Crystal  Space group  Case  Functional  Remark  Result
LaCN₂F  P2₁/m  -  HSE06  -  length of lattice vector a 5.414 Å; unit-cell parameter b 3.968 Å; unit-cell edge length c 6.474 Å; ρ 4.867 g/cm³; nearest-neighbor distance averaged over all atoms 1.697 Å; conventional unit-cell parameter β 103.8 deg
Ca₂IrPt₃Al₄ intermetallic  C222  -  r²SCAN  -  length of lattice vector a 5.985 Å; unit-cell parameter b 5.987 Å; unit-cell edge length c 10.27 Å
Ag₂CdSiSe₃Te  Cm  gallium incorporated on the cadmium sublattice (Ga(Cd)), sublattice concentration 1/4  r²SCAN  -  length of lattice vector a 8.515 Å; unit-cell parameter b 8.318 Å; unit-cell edge length c 7.376 Å; avg. dopant–NN distance (4 neighbors) 2.650 Å; lattice volume change on a per-atom basis -0.318 %
Sr₄Zn intermetallic  Pm3̄m  -  r²SCAN  -  length of lattice vector a 6.306 Å
Cs₄HCl₂Br  P2/m  barium incorporated on the cesium sublattice (Ba(Cs)) (next to 2 Br, 3 Cl and 1 H), sublattice concentration 1/16  r²SCAN  -  length of lattice vector a 8.573 Å; unit-cell parameter b 4.885 Å; unit-cell edge length c 8.616 Å; avg. dopant–NN distance (6 neighbors) 3.094 Å; lattice volume change on a per-atom basis -1.142 %
Nb2CN  Cmc21  As substituting for N, 1 in 8  r²SCAN  -  length of lattice vector a 5.801 Å; unit-cell parameter b 6.085 Å; unit-cell edge length c 5.274 Å; avg. dopant–NN distance (6 neighbors) 2.444 Å; lattice volume change on a per-atom basis 4.074 %
ordered In₀.₂₅Ga₀.₅Al₀.₂₅Sb  P4̄m2  lead incorporated on the indium sublattice (Pb(In)), sublattice concentration 1/4  r²SCAN  -  length of lattice vector a 4.433 Å; unit-cell edge length c 12.60 Å; avg. dopant–NN distance (4 neighbors) 2.943 Å; lattice volume change on a per-atom basis 1.400 %
ordered Ba₀.₅Ca₀.₅AgZn  C2/m  -  r²SCAN  -  length of lattice vector a 8.176 Å; unit-cell parameter b 4.716 Å; unit-cell edge length c 7.901 Å
hafnium palladium silicide (Hf₂PdSi₂)  C2/m  -  r²SCAN  -  length of lattice vector a 10.19 Å; unit-cell parameter b 3.912 Å; unit-cell edge length c 9.430 Å; ρ 10.42 g/cm³; nearest-neighbor distance averaged over all atoms 2.511 Å; conventional unit-cell parameter β 118.3 deg
B2 VRu  Pm-3m  Pd substituting for V, 6.25% Pd  r²SCAN  -  length of lattice vector a 2.993 Å; avg. dopant–NN distance (8 neighbors) 2.723 Å; lattice volume change on a per-atom basis 0.733 %
cadmium oxide (CdO)  Fm3̄m  strontium incorporated on the cadmium sublattice (Sr(Cd)), sublattice concentration 1/16  r²SCAN  -  length of lattice vector a 4.751 Å; avg. dopant–NN distance (6 neighbors) 2.459 Å; lattice volume change on a per-atom basis 1.701 %
Sr₂MgAg₃Bi₄ intermetallic  C222  sodium incorporated on the strontium sublattice (Na(Sr)), sublattice concentration 1/6  PBEsol  -  length of lattice vector a 6.743 Å; unit-cell parameter b 6.693 Å; unit-cell edge length c 12.36 Å; avg. dopant–NN distance (16 neighbors) 3.759 Å; lattice volume change on a per-atom basis -0.525 %
Ba5Nb4O15  P-3m1  Mn substituting for Nb (3-fold site), 1 in 4  r²SCAN  -  length of lattice vector a 5.758 Å; unit-cell edge length c 11.72 Å; avg. dopant–NN distance (3 neighbors) 1.711 Å; lattice volume change on a per-atom basis -2.602 %
CaFeSbO₅  C2/c  nickel incorporated on the iron sublattice (Ni(Fe)), sublattice concentration 1/4  HSE06  -  length of lattice vector a 6.792 Å; unit-cell parameter b 9.155 Å; unit-cell edge length c 7.362 Å; avg. dopant–NN distance (4 neighbors) 1.834 Å; lattice volume change on a per-atom basis -0.692 %
Hf5NbN6  R32  -  r²SCAN  -  length of lattice vector a 5.399 Å; unit-cell edge length c 16.32 Å
PdNi₇ intermetallic  P4/mmm  copper incorporated on the nickel sublattice (Cu(Ni)) (site 2 of 4), 7.14% Cu-doped  PBEsol  -  length of lattice vector a 2.523 Å; unit-cell edge length c 13.85 Å; avg. dopant–NN distance (12 neighbors) 2.479 Å; lattice volume change on a per-atom basis 0.430 %
chromium rhodium arsenide (CrRhAs)  P31m  -  r²SCAN  not the ground state  length of lattice vector a 6.476 Å; unit-cell edge length c 3.722 Å
TaNb₂W₂Mo intermetallic  Cmmm  -  r²SCAN  -  length of lattice vector a 3.219 Å; unit-cell parameter b 4.597 Å; unit-cell edge length c 13.57 Å; ρ 13.74 g/cm³; nearest-neighbor distance averaged over all atoms 2.770 Å; shortest interatomic distance 2.765 Å
InAlAsSb  R3m  Te substituting for Sb (next to 1 Al and 3 In), 1 in 8  r²SCAN  -  length of lattice vector a 4.345 Å; unit-cell edge length c 42.84 Å; avg. dopant–NN distance (4 neighbors) 2.837 Å; lattice volume change on a per-atom basis 0.998 %
NbWMn₄ intermetallic  F4̄3m  zirconium incorporated on the tungsten sublattice (Zr(W)), sublattice concentration 1/4  PBEsol  -  length of lattice vector a 6.709 Å; avg. dopant–NN distance (16 neighbors) 2.857 Å; lattice volume change on a per-atom basis 1.797 %
zirconium tantalum niobium nitride (ZrTa₄Nb₃N₈)  P3m1  carbon incorporated on the nitrogen sublattice (C(N)) (site 7 of 8), 12.5% C-doped  r²SCAN  -  length of lattice vector a 2.995 Å; unit-cell edge length c 22.30 Å; avg. dopant–NN distance (6 neighbors) 2.189 Å; lattice volume change on a per-atom basis 0.564 %
Ba₆O₅F  C2/m  selenium incorporated on the oxygen sublattice (Se(O)) (site 2 of 3), sublattice concentration 1/15  r²SCAN  -  length of lattice vector a 6.897 Å; unit-cell parameter b 11.88 Å; unit-cell edge length c 6.857 Å; avg. dopant–NN distance (6 neighbors) 3.032 Å; lattice volume change on a per-atom basis 3.964 %
La₅Pt₂Sn intermetallic  Fmmm  potassium incorporated on the lanthanum sublattice (K(La)) (3-fold site), sublattice concentration 1/20  r²SCAN  -  length of lattice vector a 11.71 Å; unit-cell parameter b 11.69 Å; unit-cell edge length c 14.06 Å; avg. dopant–NN distance (3 neighbors) 3.400 Å; lattice volume change on a per-atom basis 0.642 %
Ba₂H₂O₂ClI  P3m1  sulfur incorporated on the chlorine sublattice (S(Cl)), sublattice concentration 1/4  r²SCAN  -  length of lattice vector a 4.477 Å; unit-cell edge length c 11.18 Å; avg. dopant–NN distance (13 neighbors) 3.371 Å; lattice volume change on a per-atom basis 0.372 %